SevenNet-0 (machine-learned potential) predicts that BaPbSn2O6 in P4/mmm, tetragonal has an elastic constant C44 of 71.77 GPa, a Poisson's ratio (Hill average) of 0.269, a longitudinal speed of sound in a polycrystal of 5.617 km/s, a transverse speed of sound in a polycrystal of 3.156 km/s and an elastic Debye temperature of 430.1 K.